| crystal | symmetry | system | functional | remark | result |
|---|---|---|---|---|---|
| GaAl2As3 | #156 | (0001) in-plane biaxial strain of +1.2% | GGA-PBEsol | - | effective mass of electrons 0.07 mₑ |
| Pt2Al3 | #164 | uniaxial ε_[0001] = +2.4%, ε⊥ = 0 | r²SCAN | - | electronic density of states near the Fermi level (within about 0.2 eV) 0.163 states/eV per atom; strain energy 8.678 meV atom⁻¹; stress along the uniaxial loading direction (positive for tension) 7.020 GPa |
| MgCdH4F8 | #22 | - | HSE06+BSE | - | exciton binding energy (lowest direct state) 1.546 eV; photon energy of the first optically allowed exciton resonance 6.380 eV; refractive index at 589 nm including excitonic effects 1.498 |
| La2Bi2In2O | #139 | - | r²SCAN | - | incompressibility 42 GPa |
| MoOCl4 | #79 | - | r²SCAN | - | computed bandgap 1.49 eV |
| Hf2BAs | #63 | - | PET-OMAD-S (machine-learned potential) | without LO-TO splitting | highest phonon wavenumber at q = 0 (without LO–TO splitting) 473 cm^-1 |
| Rb3TcO4 | #121 | uniaxial strain ε = +1% along [100] | MACE-MPA-0 (machine-learned potential) | - | strain energy 0.297 meV atom⁻¹; stress along the uniaxial loading direction (positive for tension) 0.427 GPa |
| AuRhSe2 | #194 | sheared by +4.5% between the [0001] and [11-20] axes | r²SCAN | - | strain energy 1.745 meV atom⁻¹; shear stress 0.565 GPa |
| KZnAs | P63/mmc | - | r²SCAN | - | reciprocal of the direction-averaged inverse hole effective mass 0.137 mₑ |
| NaCdInCl6 | #149 | - | PET-MAD-S 1.6+D3(BJ) (machine-learned potential) | - | incompressibility 27 GPa |
| C12H8AuN5O3 | #5 | - | r2SCAN+D3(BJ)-ATM | - | effective mass of electrons 3.78 mₑ |
| MoPt3 | #166 | - | GGA-PBEsol | - | elastic-constant Debye temperature TD 299.3 K |
| La2SbSe | Fd-3m | - | TM | doubtful: it includes the strain energy of another functional's geometry | ΔE relative to the P4/mmm configuration -14.93 meV atom⁻¹ |
| MgTaCu4 | #216 | - | r²SCAN | - | electronic density of states near the Fermi level (within about 0.2 eV) 0.625 states/eV per atom |
| AgCo3Al4 | #123 | - | r²SCAN | - | elastic stiffness constant C33 167.9 GPa; elastic stiffness constant C44 97.23 GPa; Poisson's ratio (Hill) 0.286; isotropic aggregate VP 6.352 km/s; transverse elastic wave velocity in the polycrystal 3.475 km/s; elastic-constant Debye temperature TD 497.5 K |
| ZrCu6Al | #123 | - | LDA | doubtful: it includes the strain energy of another functional's geometry | enthalpy of formation -0.03 eV/atom |
| Rb3NbSeTe3 | R3m | - | optB88-vdW | without LO-TO splitting | highest phonon wavenumber at q = 0 (without LO–TO splitting) 304 cm^-1 |
| Hf2VS2Se4 | #164 | - | HSE06+D3(BJ) | - | enthalpy of formation -1.39 eV/atom |
| Fe5Ni4Si3 | #44 | 83% unlike-species pairs, Imm2 ordering | r²SCAN | doubtful: it includes the strain energy of another functional's geometry | enthalpy of formation -0.15 eV/atom |
| BeMg3TeS3 | #38 | - | HSE06 | - | enthalpy of formation -1.26 eV/atom |
| Ta7Li6 | #166 | - | N12 | - | enthalpy of formation 0.46 eV/atom |
| TaRh | #51 | - | GGA-PBEsol | - | incompressibility 261 GPa |
| Cd3Zn2Se2Te3 | #160 | sheared by +6.75% between the [1-100] and [0001] axes | GGA-PBEsol | - | strain energy 6.185 meV atom⁻¹; shear stress 0.986 GPa |
| Ta2Ni5Pd5 | #47 | - | r²SCAN | - | enthalpy of formation -0.24 eV/atom |